{"compound": "MoN4Sc2", "space_group": "Fddd", "method": "HSE06", "calculated density [g/cm3]": 4.505, "average nearest-neighbor distance [angstrom]": 1.921, "lattice parameter along the a axis [angstrom]": 6.235, "unit cell dimension b [angstrom]": 9.943, "c [angstrom]": 11.51, "average distance between Mo and its 4 nearest neighbours [angstrom]": 1.834}